Formula, Space group, System, experiment, Theory, Result
pyrochlore La2Ti2O7, Fd-3m, +2% biaxial strain in the (110) plane, -, GGA-PBEsol, "energy relative to the unstrained cell 10.07 meV/atom; mean in-plane stress, positive in tension 6.440 GPa"
Co2OS, P-4m2, spins ferromagnetic, -, r²SCAN, density of states within about 0.4 eV of the Fermi level 0.732 states/eV per atom; spin polarisation near the Fermi level -84.43 %; largest spin moment on one atom 0.973 μB
TiSn3S8, -, "sheet, on the lattice of ZrSn3S8", -, GGA-PBEsol, ionization potential 6.53 eV
HfRuC, P-62m, -, -, vdW-DF, density of states within about 0.2 eV of the Fermi level 0.469 states/eV per atom
ordered Cd0.5Hg0.5Te, P3m1, -1% biaxial strain in the (0001) plane, -, Stillinger-Weber (force field), "energy relative to the unstrained cell 1.577 meV/atom; mean in-plane stress, positive in tension -0.760 GPa"
AlGaO3, R-3, +3% biaxial strain in the (0001) plane, -, GGA-PBEsol, "mean in-plane stress, positive in tension 13.88 GPa"
AgNiCu2Al4, Pmmm, +4.5% biaxial strain in the (001) plane, -, r²SCAN, theoretical band gap 0.00 eV
MgCu2, I4/mmm, -, -, r²SCAN, density of states within about 0.2 eV of the Fermi level 0.300 states/eV per atom; mean Fermi velocity 10.99 10⁵ m/s
Pb2TiSnO6, I4/m, at 8 GPa, -, GGA-PBE, volume 12.8 Å³/atom
WTiSi2, P-6m2, -, -, MACE-MPA-0 (machine-learned potential), lowest optical phonon at the zone centre (negative if imaginary) 92.21 cm⁻¹
RuCo2NiSi8, Cm, -, -, GGA-PBE, formation energy -0.40 eV/atom
ZnS, P63mc, +0.8% biaxial strain in the (11-20) plane, unstrained ZnS (phase not stated): electron mass = 0.28 m_e (300 K), GLLB-SC, electron effective mass 0.20 m_e